We ran r²SCAN on orthorhombic ZnVAlO4 (space group Imma) and found that its cell parameter a is 5.718 angstrom, its b-axis length is 5.827 angstrom and its c lattice constant is 8.433 angstrom.
When C substituting for N (site 1 of 3) in ZrNb5N6 (space group P-6m2) (1 in 24) is calculated with HSE06 (remark: doubtful: it includes the strain energy of another functional's geometry), the substitution energy E_sub is 1.46 eV.
When a (010) slab of orthorhombic InGa2Sb3 (space group Cmc21) (film 11.4 angstroms in thickness) is calculated with GGA-PBEsol, the ionization potential is 4.46 eV.
When a neutral C vacancy (next to 1 Nb and 5 Zr) in Zr3NbC4 (space group Cmmm) (32-atom cell, from the pure elements) is calculated with PET-OMAD-S (machine-learned potential), the formation energy E_f is 1.23 eV.
We ran PET-OMat-S (machine-learned potential) on orthorhombic CrIr5 (space group Amm2) and found that its formation energy from the elements is -0.11 eV/atom.
When orthorhombic RuNi3Si8 (space group Fmmm) is calculated with HSE06, the density of states N(E) averaged over approximately E_F ± 0.4 eV is 0.171 states/eV per atom.
We ran GGA-PBEsol on cubic Y4Po3Te (space group Pm-3m) and found that its density of states N(E) averaged over approximately E_F ± 0.4 eV is 0.601 states/eV per atom and its ω_max(Γ) of the simulation cell is 160.1 cm⁻¹.
When a slab cut parallel to the (110) plane of Au8Sb (approximately 13 Å thick) is calculated with r²SCAN, the WF is 5.00 eV.
When rhombohedral CoPtCu12 (space group R-3) is calculated with EAM (force field) (remark: not the ground state), the incompressibility is 114 GPa.
We ran BEEF-vdW on Mn2Fe3 (space group C2/m) and found that its density of states N(E) averaged over approximately E_F ± 0.4 eV is 1.443 states/eV per atom, its spin polarization around the Fermi energy is 8.13 % and its largest local spin magnetic moment μ_spin is 1.296 μ_B.
We ran PET-OMat-S (machine-learned potential) on a neutral Co vacancy (next to 12 Co) in Co7Ga (space group Fm-3m) (32-atom cell, Ga-rich) and found that its formation energy E_f is 1.92 eV.
When neutral Nb_Te in hexagonal LiNbTe2 (space group P63/mmc) (relative to the pure elements, supercell of 32 atoms) is calculated with MACE-MPA-0 (machine-learned potential), the formation energy E_f is 3.61 eV.
When a (010) slab of monoclinic Sr2NiGe2 (space group C2/m) (film 6.4 angstroms in thickness) is calculated with r²SCAN, the density of states N(E) averaged over approximately E_F ± 0.2 eV is 0.712 states/eV per atom.
We ran HSE06 on Ge substituting for Al (site 2 of 3) in InAl3P3As (space group P1) (1 in 12) and found that its theoretical widest band gap in the vicinity of the Fermi level is 1.949 eV and its theoretical HOMO-LUMO gap is 0.000 eV.
When monoclinic ordered Mg0.75Zn0.25S0.5Se0.5 (space group Pm) is calculated with GGA-PBEsol, the atomic volume is 23.3 Å3/atom.
When As_Te (site 3 of 3) in a sheet of ordered Sb2S0.5Te2.5 (site fraction 1/10) is calculated with HISS, the WF is 5.05 eV.